Calculations on CHCHCCHCCHCH adsorbed on Al/Cu-terminated η2-CuAl(001) (axes b < c < a) with RPBE//rev-vdW-DF2 (remark: the same calculation in rev-vdW-DF2 missed its lab check) yield a reaction energy of formation from gaseous CH4 and gaseous H2 of 10.29 eV.
Calculations on CH2OH adsorbed on Ru(0001) with a precoverage of 2.0 CH2CHCHCH2 nm⁻² (supercell area of 1.02 nm²) with RPBE//rev-vdW-DF2 (remark: the same calculation in rev-vdW-DF2 missed its lab check on clean surfaces) yield a formation energy (gas-phase references: CH4, H2O, H2) of 1.93 eV and an adsorption energy difference from the bare surface (positive if weaker) of 0.22 eV.
With RPBE//rev-vdW-DF2, we obtain for Al(C2H5) adsorbed on Al-terminated NiAl(100) (remark: the same calculation in rev-vdW-DF2 missed its lab check) a ΔEf (vs. Al(s), CH4(g), H2(g)) of 0.50 eV.
With r2SCAN meta-GGA, we obtain for extra O atom at an interstitial site near the amorphous ZrO2/amorphous Al2O3 interface (depth of 3.2 Å in amorphous ZrO2 from interface 2, 2 O neighbor(s) in charge state +2, 3 Zr neighbor(s) in charge state -2, EF = E_VBM of a-ZrO2, referenced to molecular O2) (remark: one site in one model; not checked against measurements) a formation energy, charge state +1 of 0.18 eV, a formation energy, charge state 0 of 0.68 eV and a formation energy, charge state -2 of 2.74 eV.
With rev-vdW-DF2, we obtain for the AlH(CH3) adsorbate on the aluminum-terminated (110) face of Al3Ta already covered by 17.2 additional aluminum atoms per square nanometer (supercell area of 1.4 nm²) (remark: this method missed its lab check on clean surfaces) a ΔEf vs. Al(s) and CH4(g) of 0.27 eV and an adsorption energy difference from the bare surface (positive if weaker) of 0.23 eV.
With r²SCAN+rVV10//rev-vdW-DF2, we obtain for CH3CHI adsorbed on Rh(111) with a precoverage of 9.9 CO nm⁻² (supercell area of 1.01 nm²) (remark: the same calculation in rev-vdW-DF2 missed its lab check on clean surfaces; the layer rearranges into a higher form than its reference, and a lower one may exist; an adsorbed state may be short-lived; the slab's lower magnetic state isn't used) a formation energy (gas-phase references: CH4, HI, H2) of 1.29 eV.
Calculations on N on O's site near the interface of SiO2 on Si(001) (1.3 Å into the amorphous SiO2 from interface 2, at a site bonded to 2 Si, Fermi level at the VBM of Si, against N2 molecules and O2 molecules) with HSE06 hybrid DFT (remark: one site in one model; includes a wider rearrangement of the stack; not checked against measurements) yield a formation energy, charge state +1 of 5.19 eV, a formation energy, charge state 0 of 4.83 eV and a formation energy, charge state -1 of 4.57 eV.
With HISS, we obtain for O-site F in amorphous In-Zn mixed oxide ([In]:[Zn] = 5:1) (in place of an O atom that had three In neighbors at 2.04, 2.06 and 2.08 Å, Fermi level at the bottom of the conduction band, with 1/2 F2 and 1/2 O2 as references) (remark: a learned potential made the glass; not checked against measurements; one site in one model; it settled at another place or with other bonds) a formation energy of the defect in the +1 charge state of -1.51 eV.
With optB88-vdW//rev-vdW-DF2, we obtain for SiH3 adsorbed on Cl-precovered (8.7 nm⁻²) Si-terminated NiSi2(111) (supercell area of 1.15 nm²) (remark: the same calculation in rev-vdW-DF2 missed its lab check on clean surfaces; the surface itself rearranges; the layer rearranges into a higher form than its reference, and a lower one may exist; an adsorbed state may be short-lived) a reaction energy of formation from gaseous SiH4 and gaseous H2 of 0.53 eV and an adsorption energy difference from the bare surface (positive if weaker) of 1.19 eV.
Calculations on F interstitial in amorphous In-Ga-Zn-O (In:Ga:Zn = 2:1:1) (site where it relaxes to a fluoride ion in charge state -1, F coordinated to two In atoms at 2.22 and 2.23 Å, EF at the CBM, relative to ½F2) with HSE06 hybrid DFT (remark: a learned potential made the glass; not checked against measurements; one site in one model) yield a formation energy of the defect in the -1 charge state of -3.11 eV.
Calculations on an O vacancy near the interface of orthorhombic HfO2(100) on amorphous SiO2 (3.0 Å into the orthorhombic HfO2 from interface 2, at a site bonded to 4 Hf, Fermi level at the VBM of orthorhombic HfO2, against O2 molecules) with HSE06 hybrid DFT (remark: one site in one model; the defect moves or rebonds away from this site; a nearby site is lower; a lower state of another sort isn't counted; not checked against measurements) yield a formation energy, charge state +2 of -2.35 eV.
Calculations on N replacing O near the interface of an amorphous Al2O3 layer on amorphous InGaZn4O7 (2.3 Å into the amorphous Al2O3 from interface 1, at a site bonded to 4 Al, Fermi level at the VBM of amorphous InGaZn4O7, against N2 molecules and O2 molecules) with r2SCAN meta-GGA (remark: one site in one model; includes a wider rearrangement of the stack; not converged with the cell's size; not checked against measurements) yield a formation energy, charge state +5 of 2.37 eV, a formation energy, charge state +4 of 1.90 eV and a formation energy, charge state +3 of 2.89 eV.
With DD-PBE0, we obtain for the O-site F dopant in a-InGaZnO4 (O site originally coordinated by two Ga (1.83, 1.85 Å) and one Zn (1.96 Å), Fermi level at the CBM, referenced to ½F2 and ½O2) (remark: a learned potential made the glass; not checked against measurements; one site in one model; includes a lasting rearrangement of the glass) a formation energy of the defect in the +1 charge state of 0.15 eV.
With HISS, we obtain for V_Al near the Al2O3/Al0.25Ga0.75N(0001) interface (4.1 Å into the Al0.25Ga0.75N from interface 2, the N face, (000-1), of Al0.25Ga0.75N against Al2O3, at a site bonded to 4 N, Fermi level at the VBM of Al0.25Ga0.75N, against fcc Al) (remark: one site in one model; the defect moves or rebonds away from this site; not converged with the cell's size; a hybrid's energy for a metal is a doubtful reference; not checked against measurements) a formation energy, charge state +4 of 5.40 eV.
With RPBE//rev-vdW-DF2, we obtain for CH2OH adsorbed on Ir(111) precovered with 1.9 (EtCp) per nm² (1.61 nm² cell) (remark: the same calculation in rev-vdW-DF2 missed its lab check on clean surfaces) a formation energy (gas-phase references: CH4, H2O, H2) of 1.69 eV.
With HSE06 hybrid DFT, we obtain for Si replacing Ga near the interface of an amorphous Al2O3 layer on amorphous InGa3Zn2O8 (0.3 Å into the amorphous InGa3Zn2O8 from interface 1, at a site bonded to 4 O, Fermi level at the VBM of amorphous InGa3Zn2O8, against Si and α-Ga) (remark: one site in one model; a hybrid's energy for a metal is a doubtful reference; not checked against measurements) a formation energy, charge state +1 of -5.03 eV.
With r²SCAN+rVV10//rev-vdW-DF2, we obtain for cyclo[C(CHCH)CHCHCHCH] adsorbed on Al-terminated Ni2Al3(10-11) (remark: the same calculation in rev-vdW-DF2 missed its lab check) a reaction energy of formation from gaseous CH4 and gaseous H2 of 7.41 eV.
Calculations on NiCl at Ni-terminated Ni2Si(100) (δ phase, b < a < c axis convention) precovered by 3.8 N(CH3)2 per nm² (supercell area of 1.05 nm²) with RPBE//rev-vdW-DF2 (remark: the same calculation in rev-vdW-DF2 missed its lab check on clean surfaces; the layer rearranges into a higher form than its reference, and a lower one may exist) yield a ΔEf (vs. Ni(s), HCl(g), H2(g)) of -0.46 eV and an adsorption energy difference from the bare surface (positive if weaker) of 0.56 eV.
Calculations on additional Si adatom on Mo(110) already carrying 11.4 Si atoms/nm² (supercell area of 1.75 nm²) with r²SCAN+rVV10//rev-vdW-DF2 (remark: the same calculation in rev-vdW-DF2 missed its lab check on clean surfaces) yield a reaction energy of formation from gaseous SiH4 and gaseous H2 of -0.94 eV.
With rev-vdW-DF2, we obtain for Ru(CH2C(CH)CH2)(CO)3* on Al–Ru-terminated RuAl(110) (remark: this method missed its lab check; a ligand is bound by another atom than usual) a formation energy ΔEf with respect to solid ruthenium and gaseous CH4, H2O and H2 of 6.35 eV.
With DD-PBE0, we obtain for amorphous gallium zinc oxide (Ga:Zn = 1:1 in atomic ratio) with interstitial oxygen (at a site where it rests at charge 0 as a peroxide ion, with O bonded to Zn at 1.96 Å, Zn at 2.07 Å, and O bonded to Zn at 2.03 Å, Zn at 2.16 Å, Zn at 2.19 Å, Zn at 2.42 Å, Fermi level at the conduction band minimum, against ½O2) (remark: a learned potential made the glass; not checked against measurements, and a related check on crystals missed; a single hole may be bound too weakly; one site in one model; may include the glass's own relaxation; a lower form of another sort isn't counted) a formation energy of the defect in the -1 charge state of -0.67 eV.
With HSE06 hybrid DFT, we obtain for Cl on O's site in amorphous In-Ga oxide (In:Ga = 1:5) (at an O site originally bonded to Ga at 1.87 Å, Ga at 1.91 Å, Ga at 1.92 Å, Fermi level at the conduction band minimum, against ½Cl2 and ½O2) (remark: a learned potential made the glass; not checked against measurements; one site in one model; includes a lasting rearrangement of the glass) a formation energy of the defect in the +1 charge state of 2.14 eV.
Calculations on SiClCH2CHCH2 adsorbed on Ni/Si-terminated NiSi(010) (axes b < a < c) with optB88-vdW//rev-vdW-DF2 (remark: the same calculation in rev-vdW-DF2 missed its lab check) yield an E_form using CH4, SiH4, HCl and H2 gases as references of -0.18 eV.
Calculations on a Si vacancy near the interface of Hf0.5Zr0.5O2/SiO2 on (001)-oriented Si (interface 1 (upper (001) face of Si, against SiO2), 1.7 Å into the Si, site coordinated by 4 Si, EF at VBM of Si, Si reference) with r2SCAN meta-GGA (remark: one site in one model; a nearby site is lower; a lower state of another sort isn't counted; includes a wider rearrangement of the stack; not converged with the cell's size; not checked against measurements) yield a formation energy, charge state -2 of 5.18 eV.
With rev-vdW-DF2, we obtain for CH adsorbed on Al/Rh-terminated RhAl(110) precovered with 5.9 Al(CH3) per nm² (1.01 nm² cell) (remark: this method missed its lab check on clean surfaces; an adsorbed state may be short-lived) a reaction energy of formation from gaseous CH4 and gaseous H2 of 2.54 eV and an adsorption energy difference from the bare surface (positive if weaker) of 0.78 eV.
Calculations on HfH(cyclo[CCHCHCHCH]) adsorbed on Hf/N-terminated HfN(100) with rev-vdW-DF2 (remark: this method missed its lab check) yield a ΔEf (vs. Hf(s), CH4(g), H2(g)) of 4.20 eV.
Calculations on extra O atom at an interstitial site near the amorphous HfO2/amorphous In2O3 interface (6.8 Å deep in amorphous In2O3 measured from interface 1, +2 state with 1 In and 2 O neighbours, -2 state with 4 In neighbours, EF = E_VBM of a-In2O3, relative to free O2 molecules) with r2SCAN meta-GGA (remark: one site in one model; includes a wider rearrangement of the stack; the defect moves or rebonds away from this site; not converged with the cell's size; its depth differs with its charge; not checked against measurements) yield a formation energy, charge state -1 of 2.58 eV.
With HISS, we obtain for a vacant Si site near the boundary between Si2N2O and a Si(001) substrate (in Si, 5.0 Å from interface 2, site coordinated by 4 Si, EF at the Si VBM, chemical potential referenced to Si) (remark: one site in one model; not checked against measurements) a formation energy, charge state 0 of 3.82 eV.
With r2SCAN meta-GGA, we obtain for V_O near the HfO2/GaAs(110) interface (0.8 Å into the amorphous HfO2 from interface 1, the upper (110) face of GaAs against HfO2, at a site bonded to 1 Ga + 2 Hf, Fermi level at the VBM of GaAs, against O2 molecules) (remark: one site in one model; a lower structure may be missing; not checked against measurements) a formation energy, charge state +2 of 6.12 eV.
With r2SCAN meta-GGA, we obtain for Si on C's site near the interface of nitrided SiO2 on the polar faces of 4H-SiC (0.7 Å into the 4H-SiC from interface 1, the Si face, (0001), of 4H-SiC against nitrided SiO2, at a site bonded to 4 Si, Fermi level at the VBM of 4H-SiC, against Si and graphite) (remark: one site in one model; includes a wider rearrangement of the stack; its rebonding leaves an atom further out short of a bond; not checked against measurements) a formation energy, charge state +3 of 3.54 eV.
Calculations on N on O's site near the interface of amorphous SiO2 on amorphous InGaZnO4 (3.0 Å into the amorphous InGaZnO4 from interface 1, at a site bonded to 1 Ga + 1 In + 2 Zn, Fermi level at the VBM of amorphous InGaZnO4, against N2 molecules and O2 molecules) with HISS (remark: one site in one model; not converged with the cell's size; not checked against measurements) yield a formation energy, charge state 0 of 5.01 eV.
Calculations on O-site F in amorphous In-Ga mixed oxide ([In]:[Ga] = 1:1) (where the host O had bonds of 1.83 Å to Ga and 2.09 and 2.10 Å to In, Fermi level at the bottom of the conduction band, with respect to 1/2 F2 and 1/2 O2) with HISS (remark: a learned potential made the glass; not checked against measurements; one site in one model; includes a lasting rearrangement of the glass) yield a formation energy of the defect in the +1 charge state of -0.60 eV.